{"compound": "LaAu₂As₂", "space_group": "I4/mmm", "method": "r2SCAN", "unscreened free-carrier plasma energy ħω_p [eV]": 4.65, "minimum principal-axis bare plasma energy ħω_p,min [eV]": 2.97, "lowest plasmon energy [eV]": 12.85, "solar-weighted absorptance of an optically thick sample [%]": 46, "light transmittance τ_v of a 10 nm layer [%]": 24, "width of the photon-energy range with hyperbolic dispersion [eV]": 0.18}
{"compound": "SrRuPdAs2", "space_group": "I-4m2", "method": "r2SCAN", "ρλ along the worst axis [×10⁻¹⁶ Ω m²]": 20.9, "spin polarization of the current [%]": -3}
{"compound": "AgZn₁₅", "space_group": "P-6m2", "method": "r2SCAN", "ρλ along the worst axis [×10⁻¹⁶ Ω m²]": 13.9}
{"compound": "C₁₃H₂₁Cl₂FN₂Pd", "space_group": "P-1", "method": "HSE06", "theoretical direct band gap [eV]": 4.60, "theoretical E_g (with SOC) [eV]": 4.53}
{"compound": "Ca3SnSe4", "space_group": "P4/mmm", "method": "r2SCAN+rVV10", "n-type DOS effective mass [m0]": 0.45, "CB effective density of states at room temperature [cm⁻³]": 7.6e+18, "splitting between the lowest and second-lowest conduction bands [eV]": 0.76, "valence-band hole effective mass [m0]": 0.10, "hole DOS effective mass [m0]": 0.58, "valence-band effective DOS at room temperature [cm⁻³]": 1.1e+19}
{"compound": "K₃Ga₂As₂", "space_group": "Immm", "method": "r2SCAN+rVV10", "mean energy of the filled arsenic 4s states measured from the Fermi level [eV]": -10.83, "4p orbital population per As atom (occupied states)": 4.1, "mean energy of the filled arsenic 4p states measured from the Fermi level [eV]": -2.56}
{"compound": "Zn₇O₂(AsO₆)(AsO₄)", "space_group": "Imma", "method": "r2SCAN", "average QTAIM charge of Zn [e]": 1.37, "average QTAIM charge of As [e]": 2.82, "average QTAIM charge of O [e]": -1.27}
{"compound": "SmScO3", "space_group": "Pnma", "method": "r2SCAN", "elastic constant C44 [GPa]": 88.4, "elastic constant C55 [GPa]": 86.4, "elastic constant C66 [GPa]": 108}
{"compound": "Sr₂MgAu₃Sn₄", "space_group": "P-4m2", "method": "r2SCAN", "density of states at the Fermi level [per eV per atom]": 0.35}
{"compound": "C₄H₆N₃NaO₆", "space_group": "P2₁/c", "method": "r2SCAN+rVV10", "shortest O–H distance [angstrom]": 0.97, "shortest N–H distance [angstrom]": 1.06, "shortest C–O distance [angstrom]": 1.22, "nearest-neighbour spacing d(N–N) [angstrom]": 1.31, "shortest C–N distance [angstrom]": 1.34, "shortest Na–O distance [angstrom]": 2.34}
{"compound": "TiNiIrGa", "space_group": "F-43m", "method": "r2SCAN", "n-type DOS effective mass [m0]": 4.0, "CB effective density of states at room temperature [cm⁻³]": 2e+20, "energy of the next same-spin conduction band above the lowest conduction band [eV]": 0.17, "valence-band hole effective mass [m0]": 0.52, "hole DOS effective mass [m0]": 2.3, "valence-band effective DOS at room temperature [cm⁻³]": 8.8e+19}
{"compound": "Na₃RhTi₂S₆", "space_group": "C2/m", "method": "HSE06", "theoretical direct band gap [eV]": 1.00}
{"compound": "CaCu₆Zn₆", "space_group": "Immm", "method": "r2SCAN", "average QTAIM charge of Ca [e]": 1.38, "average QTAIM charge of Cu [e]": -0.27, "average QTAIM charge of Zn [e]": 0.04}
{"compound": "NaGdCu₂F₈", "space_group": "I422", "method": "r2SCAN+U", "shortest Cu–F distance [angstrom]": 1.90, "shortest Gd–F distance [angstrom]": 2.31, "shortest Na–F distance [angstrom]": 2.40}
{"compound": "SrBi₄Cu₃O₁₂", "space_group": "Im-3", "method": "r2SCAN+U", "highest O NQR frequency [MHz]": 1.75}
{"compound": "Ta₄GaC₂S", "space_group": "P-6m2", "method": "r2SCAN", "formation enthalpy [eV atom⁻¹]": -0.68}